CuCNSe [P6$_3$mc, #186] was studied in TPSSh, where its lowest photon energy hν with α ≥ 10 μm⁻¹ equals 4.010 eV, its reflectivity at 589 nm equals 14.59 %, its optical constant n at 589 nm equals 2.236, its k at 589 nm equals 0.000, its optical constant n at 193 nm equals 1.549 and its k at 193 nm equals 1.052.
germanium tetrafluoride [I$\bar{4}$3m, #217] (at 1 GPa) was studied in rev-vdW-DF2, where its lowest photon energy hν with α ≥ 10 μm⁻¹ equals 5.649 eV, its reflectivity at 589 nm equals 3.740 %, its optical constant n at 589 nm equals 1.480, its k at 589 nm equals 0.000, its optical constant n at 193 nm equals 1.693 and its k at 193 nm equals 0.306.
Sr$_4$TaSbN$_2$O$_6$ [Amm2, #38] was studied in DFT-r2SCAN, where its lowest photon energy hν with α ≥ 10 μm⁻¹ equals 4.585 eV, its reflectivity at 589 nm equals 13.70 %, its optical constant n at 589 nm equals 2.175, its k at 589 nm equals 0.000, its optical constant n at 193 nm equals 1.846 and its k at 193 nm equals 1.120.
Within HSE06+D3, AuS$_2$Cl [C222$_1$, #20] (+1% uniaxial strain along [100]) is found to have a lowest photon energy hν with α ≥ 10 μm⁻¹ of 1.985 eV, a reflectivity at 589 nm of 37.32 %, an optical constant n at 589 nm of 3.928, a k at 589 nm of 0.885, an optical constant n at 193 nm of 2.150 and a k at 193 nm of 0.826.
H$_4$Pb$_2$CuO$_4$Cl$_2$ [P4mm, #99] was studied in GW (G₀W₀@r2SCAN), where its lowest photon energy hν with α ≥ 10 μm⁻¹ equals 6.204 eV, its reflectivity at 589 nm equals 8.295 %, its optical constant n at 589 nm equals 1.809, its k at 589 nm equals 0.000, its optical constant n at 193 nm equals 2.221 and its k at 193 nm equals 0.290. As measured, it has a refractive index of 1.98 (diaboleite, single crystal).
alpha-TeO2 [P41212] was studied in DFT-PBEsol, where its lowest photon energy hν with α ≥ 10 μm⁻¹ equals 3.050 eV, its reflectivity at 589 nm equals 22.34 %, its optical constant n at 589 nm equals 2.793, its k at 589 nm equals 0.000, its optical constant n at 193 nm equals 2.055 and its k at 193 nm equals 1.546. In experiments on TeO2 (P41212), the refractive index is 2.35.
Ti3FeO6 [Cmc21] was studied in DFT-HSE06 (remark: doubtful), where its lowest photon energy hν with α ≥ 10 μm⁻¹ equals 1.276 eV, its reflectivity at 589 nm equals 42.99 %, its optical constant n at 589 nm equals 2.665, its k at 589 nm equals 2.295, its optical constant n at 193 nm equals 2.597 and its k at 193 nm equals 1.126.
Within DFT-r2SCAN, Sr$_2$AgO$_2$I [R$\bar{3}$m, #166] (on the lattice of Sr2AgO2Br) is found to have a lowest photon energy hν with α ≥ 10 μm⁻¹ of 3.446 eV, a reflectivity at 589 nm of 13.68 %, an optical constant n at 589 nm of 2.174, a k at 589 nm of 0.000, an optical constant n at 193 nm of 2.399 and a k at 193 nm of 0.975.
Li$_6$PO$_5$F [F$\bar{4}$3m, #216] was studied in r2SCAN0, where its lowest photon energy hν with α ≥ 10 μm⁻¹ equals 8.883 eV, its reflectivity at 589 nm equals 3.559 %, its optical constant n at 589 nm equals 1.465, its k at 589 nm equals 0.000, its optical constant n at 193 nm equals 1.562 and its k at 193 nm equals 0.000.
ε-Bi2O3 [Pccn] (+2% uniaxial strain along [100]) was studied in evGW0@PBEsol, where its lowest photon energy hν with α ≥ 10 μm⁻¹ equals 4.068 eV, its reflectivity at 589 nm equals 15.76 %, its optical constant n at 589 nm equals 2.317, its k at 589 nm equals 0.000, its optical constant n at 193 nm equals 2.398 and its k at 193 nm equals 1.591. Experiment gives unstrained Bi2O3 (P21/c) a refractive index of 2.45 (at 589 nm).
SrCu$_2$GeS$_4$ [I$\bar{4}$2m, #121] (on the lattice of CaCu2GeS4) was studied in DFT-HSE06, where its lowest photon energy hν with α ≥ 10 μm⁻¹ equals 3.516 eV, its reflectivity at 589 nm equals 18.48 %, its optical constant n at 589 nm equals 2.508, its k at 589 nm equals 0.000, its optical constant n at 193 nm equals 2.395 and its k at 193 nm equals 1.377.
Within DFT-HSE06, CsSrBi [P4/nmm] (at 3 GPa) is found to have a lowest photon energy hν with α ≥ 10 μm⁻¹ of 2.417 eV, a reflectivity at 589 nm of 26.30 %, an optical constant n at 589 nm of 3.105, a k at 589 nm of 0.038, an optical constant n at 193 nm of 1.111 and a k at 193 nm of 1.143.
Cd$_4$Hf$_3$SnO$_{12}$ [P$\bar{1}$, #2] (+1.5% uniaxial strain along [001]) was studied in DFT-r2SCAN, where its lowest photon energy hν with α ≥ 10 μm⁻¹ equals 4.177 eV, its reflectivity at 589 nm equals 13.68 %, its optical constant n at 589 nm equals 2.174, its k at 589 nm equals 0.000, its optical constant n at 193 nm equals 2.572 and its k at 193 nm equals 1.063.
silver indium telluride [Pmc2$_1$, #26] was studied in DFT-HSE06, where its lowest photon energy hν with α ≥ 10 μm⁻¹ equals 2.238 eV, its reflectivity at 589 nm equals 27.55 %, its optical constant n at 589 nm equals 3.154, its k at 589 nm equals 0.397, its optical constant n at 193 nm equals 1.594 and its k at 193 nm equals 2.250. As measured, AgInTe2 (chalcopyrite, I-42d) has a refractive index of 3.4.
CuScS$_2$ [P$\bar{4}$m2, #115] (on the lattice of CuInS2) was studied in DFT-HSE06, where its lowest photon energy hν with α ≥ 10 μm⁻¹ equals 3.250 eV, its reflectivity at 589 nm equals 20.41 %, its optical constant n at 589 nm equals 2.648, its k at 589 nm equals 0.000, its optical constant n at 193 nm equals 2.085 and its k at 193 nm equals 1.190.
Within PBE0, Ag$_2$Li$_2$TiS$_4$ [I$\bar{4}$2m, #121] (+1% uniaxial strain along [001]) is found to have a lowest photon energy hν with α ≥ 10 μm⁻¹ of 4.007 eV, a reflectivity at 589 nm of 16.14 %, an optical constant n at 589 nm of 2.343, a k at 589 nm of 0.000, an optical constant n at 193 nm of 1.360 and a k at 193 nm of 1.221.